Relaxed structures from a DFT study of Co(CH2CHCH2)(CO)3 adsorbed on Co/Si-terminated CoSi(100) precovered with 20.5 Co per nm²

They can include metastable forms and reference structures, such as a clean host or a free molecule. Learned potentials proposed many of the starting structures, and made any amorphous part.

A slab (C6Co97H5O3Si64, net moment 51.1 μB), relaxed in rev-vdW-DF2 with the first 64 atoms held:
175
Lattice="12.4992 0 0 0 12.4992 0 0 0 27.5" pbc="T T F"
Co 0 2.219 6
Co 6.25 2.219 6
Co 3.125 5.344 6
Co 9.374 5.344 6
Co 0 8.469 6
Co 6.25 8.469 6
Co 3.125 11.594 6
Co 9.374 11.594 6
Si 0.983 0 6.055
Si 7.232 0 6.055
Si 4.107 3.125 6.055
Si 10.357 3.125 6.055
Si 0.983 6.25 6.055
Si 7.232 6.25 6.055
Si 4.107 9.374 6.055
Si 10.357 9.374 6.055
Si 4.687 0.58 6.874
Si 10.937 0.58 6.874
Co 2.468 1.562 6.929
Co 8.718 1.562 6.929
Si 1.562 3.704 6.874
Si 7.812 3.704 6.874
Co 5.593 4.687 6.929
Co 11.842 4.687 6.929
Si 4.687 6.829 6.874
Si 10.937 6.829 6.874
Co 2.468 7.812 6.929
Co 8.718 7.812 6.929
Si 1.562 9.954 6.874
Si 7.812 9.954 6.874
Co 5.593 10.937 6.929
Co 11.842 10.937 6.929
Co 4.687 2.468 8.21
Co 10.937 2.468 8.21
Co 1.562 5.593 8.21
Co 7.812 5.593 8.21
Co 4.687 8.718 8.21
Co 10.937 8.718 8.21
Co 1.562 11.842 8.21
Co 7.812 11.842 8.21
Si 0.58 1.562 8.264
Si 6.829 1.562 8.264
Si 3.704 4.687 8.264
Si 9.954 4.687 8.264
Si 0.58 7.812 8.264
Si 6.829 7.812 8.264
Si 3.704 10.937 8.264
Si 9.954 10.937 8.264
Co 5.344 0 9.138
Co 11.594 0 9.138
Si 3.125 0.983 9.084
Si 9.374 0.983 9.084
Co 2.219 3.125 9.138
Co 8.469 3.125 9.138
Si 0 4.107 9.084
Si 6.25 4.107 9.084
Co 5.344 6.25 9.138
Co 11.594 6.25 9.138
Si 3.125 7.232 9.084
Si 9.374 7.232 9.084
Co 2.219 9.374 9.138
Co 8.469 9.374 9.138
Si 0 10.357 9.084
Si 6.25 10.357 9.084
Co 0.001 2.215 10.422
Co 6.249 2.21 10.422
Co 3.128 5.337 10.42
Co 9.39 5.343 10.421
Co 0.014 8.473 10.427
Co 6.256 8.464 10.415
Co 3.124 11.585 10.423
Co 9.367 11.588 10.426
Si 4.11 3.114 10.472
Si 10.364 3.128 10.473
Si 7.248 6.244 10.455
Si 0.997 6.255 10.475
Si 4.117 9.373 10.473
Si 10.368 9.381 10.472
Si 0.988 12.495 10.482
Si 7.228 12.489 10.484
Si 4.665 0.559 11.301
Si 10.917 0.579 11.288
Co 8.715 1.555 11.344
Si 1.55 3.697 11.296
Si 7.805 3.694 11.287
Co 5.606 4.676 11.329
Co 11.856 4.691 11.343
Si 4.668 6.812 11.297
Si 10.943 6.831 11.297
Co 8.75 7.812 11.333
Si 1.559 9.947 11.32
Si 7.788 9.948 11.312
Co 2.47 1.549 11.359
Co 2.488 7.812 11.361
Co 5.606 10.92 11.352
Co 11.849 10.936 11.357
Co 4.694 2.454 12.602
Co 10.95 2.473 12.607
Co 1.602 5.597 12.607
Co 7.855 5.589 12.581
Si 6.867 7.747 12.623
Co 4.736 8.696 12.588
Co 10.974 8.727 12.609
Co 1.582 11.837 12.627
Co 7.784 11.825 12.635
Si 0.588 1.511 12.72
Si 6.831 1.499 12.712
Si 3.73 4.633 12.689
Si 9.992 4.65 12.712
Si 0.635 7.776 12.701
Si 3.744 10.86 12.717
Si 9.953 10.891 12.705
Co 11.487 0.012 13.489
Si 9.38 1.021 13.539
Co 2.145 3.12 13.493
Co 8.417 3.133 13.49
Si 0.035 4.169 13.543
Si 6.283 4.152 13.516
Co 5.316 6.24 13.485
Co 11.572 6.279 13.518
Si 9.418 7.293 13.538
Co 8.413 9.391 13.52
Co 5.266 12.464 13.473
Si 3.139 1.015 13.613
Co 2.175 9.428 13.565
Si 0.005 10.419 13.6
Si 3.181 7.336 13.659
Si 6.243 10.415 13.768
Co 6.412 8.314 14.705
Co 0.054 2.286 14.821
Co 6.364 2.297 14.801
Co 3.256 5.352 14.783
Co 9.492 5.407 14.814
Co 0.064 8.441 14.773
Co 3.095 11.548 14.82
Co 9.308 11.603 14.787
Co 4.033 3.102 14.941
Co 0.867 0.003 14.966
Co 10.29 3.134 14.989
Co 7.226 6.104 14.971
Co 1.037 6.255 14.993
Co 4.271 9.269 14.951
Co 10.313 9.325 15.002
Co 7.043 12.453 15.046
Co 4.7 0.91 15.597
Co 8.585 1.602 15.583
Co 5.564 4.64 15.627
Co 11.792 4.78 15.613
Co 8.633 7.842 15.588
Co 11.528 11.143 15.624
Co 10.867 0.867 15.656
Co 2.3 1.665 15.74
Co 1.587 3.945 15.674
Co 7.908 3.893 15.731
Co 4.762 6.922 15.72
Co 10.979 7.04 15.734
Co 2.345 8.087 15.712
Co 7.694 10.13 15.737
Co 1.176 10.274 15.785
Co 5.395 11.099 16.09
C 3.592 12.028 16.581
C 3.935 8.474 16.818
Co 3.246 10.219 16.948
O 3.369 0.651 17.186
O 4.634 7.693 17.512
C 6.631 10.248 17.615
H 6.579 9.159 17.748
C 1.637 10.27 17.788
H 7.629 10.694 17.811
C 5.533 10.995 18.159
H 5.709 12.062 18.351
O 0.909 10.276 18.706
C 4.309 10.431 18.716
H 4.389 9.425 19.137
H 3.756 11.124 19.356

A slab (C6Co97H5O3Si64, net moment 50.4 μB), relaxed in rev-vdW-DF2 with the first 64 atoms held:
175
Lattice="12.4992 0 0 0 12.4992 0 0 0 27.5" pbc="T T F"
Co 0 2.219 6
Co 6.25 2.219 6
Co 3.125 5.344 6
Co 9.374 5.344 6
Co 0 8.469 6
Co 6.25 8.469 6
Co 3.125 11.594 6
Co 9.374 11.594 6
Si 0.983 0 6.055
Si 7.232 0 6.055
Si 4.107 3.125 6.055
Si 10.357 3.125 6.055
Si 0.983 6.25 6.055
Si 7.232 6.25 6.055
Si 4.107 9.374 6.055
Si 10.357 9.374 6.055
Si 4.687 0.58 6.874
Si 10.937 0.58 6.874
Co 2.468 1.562 6.929
Co 8.718 1.562 6.929
Si 1.562 3.704 6.874
Si 7.812 3.704 6.874
Co 5.593 4.687 6.929
Co 11.842 4.687 6.929
Si 4.687 6.829 6.874
Si 10.937 6.829 6.874
Co 2.468 7.812 6.929
Co 8.718 7.812 6.929
Si 1.562 9.954 6.874
Si 7.812 9.954 6.874
Co 5.593 10.937 6.929
Co 11.842 10.937 6.929
Co 4.687 2.468 8.21
Co 10.937 2.468 8.21
Co 1.562 5.593 8.21
Co 7.812 5.593 8.21
Co 4.687 8.718 8.21
Co 10.937 8.718 8.21
Co 1.562 11.842 8.21
Co 7.812 11.842 8.21
Si 0.58 1.562 8.264
Si 6.829 1.562 8.264
Si 3.704 4.687 8.264
Si 9.954 4.687 8.264
Si 0.58 7.812 8.264
Si 6.829 7.812 8.264
Si 3.704 10.937 8.264
Si 9.954 10.937 8.264
Co 5.344 0 9.138
Co 11.594 0 9.138
Si 3.125 0.983 9.084
Si 9.374 0.983 9.084
Co 2.219 3.125 9.138
Co 8.469 3.125 9.138
Si 0 4.107 9.084
Si 6.25 4.107 9.084
Co 5.344 6.25 9.138
Co 11.594 6.25 9.138
Si 3.125 7.232 9.084
Si 9.374 7.232 9.084
Co 2.219 9.374 9.138
Co 8.469 9.374 9.138
Si 0 10.357 9.084
Si 6.25 10.357 9.084
Co 0.001 2.215 10.422
Co 6.247 2.212 10.423
Co 3.129 5.338 10.423
Co 9.389 5.34 10.421
Co 0.014 8.471 10.428
Co 6.256 8.465 10.415
Co 3.124 11.587 10.424
Co 9.368 11.588 10.423
Si 4.109 3.117 10.477
Si 10.364 3.126 10.472
Si 7.247 6.242 10.457
Si 0.997 6.252 10.475
Si 4.115 9.377 10.47
Si 10.369 9.378 10.473
Si 0.987 12.495 10.482
Si 7.229 12.492 10.481
Si 4.664 0.562 11.304
Si 10.918 0.576 11.287
Co 8.716 1.557 11.341
Si 1.553 3.694 11.298
Si 7.803 3.694 11.288
Co 5.602 4.68 11.335
Co 11.859 4.688 11.342
Si 4.672 6.814 11.298
Si 10.942 6.827 11.297
Co 8.752 7.804 11.328
Si 1.554 9.946 11.323
Si 7.795 9.947 11.307
Co 2.469 1.549 11.361
Co 2.487 7.815 11.359
Co 5.604 10.923 11.354
Co 11.848 10.93 11.358
Co 4.693 2.456 12.609
Co 10.949 2.471 12.606
Co 1.602 5.593 12.607
Co 7.856 5.588 12.584
Si 6.872 7.746 12.629
Co 4.739 8.706 12.584
Co 10.977 8.72 12.61
Co 1.578 11.831 12.622
Co 7.79 11.834 12.629
Si 0.584 1.503 12.725
Si 6.832 1.502 12.708
Si 3.731 4.639 12.713
Si 9.991 4.646 12.708
Si 0.636 7.775 12.701
Si 3.737 10.87 12.726
Si 9.954 10.887 12.703
Co 11.481 0 13.476
Si 9.376 1.014 13.536
Co 2.149 3.108 13.491
Co 8.415 3.132 13.494
Si 0.035 4.159 13.543
Si 6.284 4.164 13.518
Co 5.315 6.252 13.498
Co 11.57 6.269 13.511
Co 8.432 9.37 13.485
Co 5.263 12.475 13.484
Si 3.141 1.005 13.621
Si 3.174 7.321 13.61
Si 9.418 7.29 13.553
Co 2.166 9.434 13.58
Si 12.49 10.424 13.635
Si 6.25 10.398 13.687
Co 6.422 8.319 14.72
Co 0.074 2.288 14.837
Co 6.347 2.304 14.79
Co 3.26 5.382 14.816
Co 9.489 5.393 14.811
Co 0.066 8.418 14.769
Co 3.105 11.544 14.832
Co 9.334 11.596 14.788
Co 0.874 0.013 14.935
Co 4.274 9.201 14.936
Co 4.019 3.103 14.952
Co 10.297 3.129 14.982
Co 7.234 6.111 14.981
Co 1.012 6.206 14.995
Co 10.313 9.339 14.998
Co 7.064 12.466 15.035
Co 4.724 0.907 15.639
Co 10.86 0.872 15.617
Co 8.581 1.612 15.584
Co 5.57 4.638 15.627
Co 11.787 4.762 15.624
Co 8.627 7.873 15.61
Co 1.615 3.911 15.679
Co 7.903 3.893 15.734
Co 10.972 7.028 15.716
Co 2.356 7.989 15.655
Co 7.633 10.193 15.675
Co 11.544 11.147 15.712
Co 2.35 1.599 15.764
Co 4.79 6.93 15.769
Co 1.207 10.266 15.782
Co 5.353 11.053 15.911
C 3.712 11.878 16.669
C 3.815 8.334 16.919
Co 3.204 10.099 16.862
O 3.442 0.528 17.209
C 6.564 10.467 17.236
C 0.196 10.824 17.532
O 4.532 7.614 17.632
H 11.673 10.434 17.731
H 0.328 11.864 17.854
C 1.241 9.924 18.01
H 0.983 8.861 18.067
O 6.66 10.335 18.4
C 2.415 10.353 18.697
H 2.49 11.4 19.001
H 2.906 9.633 19.357

A slab (C6Co97H5O3Si64, net moment 50.2 μB), relaxed in rev-vdW-DF2 with the first 64 atoms held:
175
Lattice="12.4992 0 0 0 12.4992 0 0 0 27.5" pbc="T T F"
Co 0 2.219 6
Co 6.25 2.219 6
Co 3.125 5.344 6
Co 9.374 5.344 6
Co 0 8.469 6
Co 6.25 8.469 6
Co 3.125 11.594 6
Co 9.374 11.594 6
Si 0.983 0 6.055
Si 7.232 0 6.055
Si 4.107 3.125 6.055
Si 10.357 3.125 6.055
Si 0.983 6.25 6.055
Si 7.232 6.25 6.055
Si 4.107 9.374 6.055
Si 10.357 9.374 6.055
Si 4.687 0.58 6.874
Si 10.937 0.58 6.874
Co 2.468 1.562 6.929
Co 8.718 1.562 6.929
Si 1.562 3.704 6.874
Si 7.812 3.704 6.874
Co 5.593 4.687 6.929
Co 11.842 4.687 6.929
Si 4.687 6.829 6.874
Si 10.937 6.829 6.874
Co 2.468 7.812 6.929
Co 8.718 7.812 6.929
Si 1.562 9.954 6.874
Si 7.812 9.954 6.874
Co 5.593 10.937 6.929
Co 11.842 10.937 6.929
Co 4.687 2.468 8.21
Co 10.937 2.468 8.21
Co 1.562 5.593 8.21
Co 7.812 5.593 8.21
Co 4.687 8.718 8.21
Co 10.937 8.718 8.21
Co 1.562 11.842 8.21
Co 7.812 11.842 8.21
Si 0.58 1.562 8.264
Si 6.829 1.562 8.264
Si 3.704 4.687 8.264
Si 9.954 4.687 8.264
Si 0.58 7.812 8.264
Si 6.829 7.812 8.264
Si 3.704 10.937 8.264
Si 9.954 10.937 8.264
Co 5.344 0 9.138
Co 11.594 0 9.138
Si 3.125 0.983 9.084
Si 9.374 0.983 9.084
Co 2.219 3.125 9.138
Co 8.469 3.125 9.138
Si 0 4.107 9.084
Si 6.25 4.107 9.084
Co 5.344 6.25 9.138
Co 11.594 6.25 9.138
Si 3.125 7.232 9.084
Si 9.374 7.232 9.084
Co 2.219 9.374 9.138
Co 8.469 9.374 9.138
Si 0 10.357 9.084
Si 6.25 10.357 9.084
Co 0.014 2.215 10.42
Co 6.254 2.214 10.423
Co 3.138 5.346 10.428
Co 9.379 5.34 10.416
Co 6.248 8.461 10.425
Co 12.493 8.463 10.424
Co 3.127 11.589 10.422
Co 9.373 11.587 10.423
Si 0.991 0 10.471
Si 4.122 3.128 10.475
Si 10.372 3.118 10.456
Si 0.994 6.253 10.472
Si 7.239 6.251 10.473
Si 4.112 9.37 10.483
Si 10.354 9.367 10.481
Si 7.234 12.492 10.476
Si 4.678 0.57 11.297
Si 10.929 0.569 11.288
Co 2.485 1.562 11.341
Co 8.727 1.556 11.334
Si 1.568 3.702 11.295
Si 7.796 3.691 11.3
Co 11.876 4.679 11.328
Si 4.679 6.822 11.324
Si 10.918 6.823 11.306
Si 1.545 9.949 11.29
Si 7.79 9.937 11.302
Co 11.842 10.931 11.342
Co 5.612 4.69 11.36
Co 2.474 7.806 11.359
Co 8.728 7.798 11.353
Co 5.595 10.924 11.361
Co 4.726 2.467 12.608
Co 10.981 2.465 12.582
Si 9.994 4.621 12.629
Co 1.599 5.593 12.608
Co 7.861 5.583 12.592
Co 4.699 8.708 12.627
Co 10.916 8.709 12.629
Co 1.577 11.844 12.605
Co 7.821 11.832 12.607
Si 0.618 1.521 12.702
Si 6.856 1.514 12.711
Si 3.761 4.65 12.702
Si 6.862 7.748 12.728
Si 0.578 7.762 12.704
Si 3.71 10.879 12.725
Si 9.961 10.878 12.709
Co 11.545 0.01 13.495
Si 3.159 1.034 13.543
Si 9.41 1.039 13.516
Co 2.196 3.143 13.509
Co 8.44 3.126 13.497
Co 11.551 6.243 13.481
Co 2.11 9.372 13.485
Co 8.394 9.35 13.477
Si 0.007 10.391 13.538
Co 5.273 12.484 13.492
Si 0.041 4.161 13.553
Si 6.303 4.197 13.615
Co 5.296 6.305 13.576
Si 3.114 7.296 13.631
Si 6.27 10.384 13.615
Si 9.373 7.273 13.688
Co 9.53 5.199 14.717
Co 0.111 2.257 14.804
Co 6.382 2.257 14.813
Co 3.18 5.291 14.765
Co 6.229 8.435 14.822
Co 12.461 8.478 14.789
Co 3.197 11.661 14.839
Co 9.486 11.684 14.791
Co 7.148 12.48 14.948
Co 10.357 2.988 14.979
Co 4.135 3.079 14.997
Co 7.381 6.085 14.958
Co 0.921 6.206 14.99
Co 10.193 9.34 15.031
Co 3.986 9.387 14.955
Co 0.928 12.493 14.983
Co 8.695 1.515 15.627
Co 2.409 1.635 15.624
Co 11.735 4.752 15.608
Co 1.502 10.23 15.645
Co 7.857 10.296 15.618
Co 11.716 10.984 15.587
Co 4.74 0.784 15.679
Co 11.029 0.769 15.74
Co 1.583 3.898 15.707
Co 5.469 4.868 15.659
Co 4.331 7.138 15.749
Co 10.763 7.066 15.676
Co 2.162 7.997 15.717
Co 7.913 3.797 15.771
Co 5.478 10.972 15.761
Co 8.482 7.934 15.916
C 6.864 8.786 16.642
C 6.962 5.277 16.887
Co 6.304 7.015 16.87
C 9.719 7.404 17.238
O 6.594 9.928 17.204
C 3.228 7.179 17.46
O 7.661 4.526 17.594
H 2.38 7.899 17.648
H 2.945 6.167 17.768
C 4.492 7.681 18.001
H 4.599 8.767 18.06
O 9.829 7.323 18.406
C 5.44 6.881 18.688
H 5.182 5.853 18.954
H 6.151 7.379 19.355
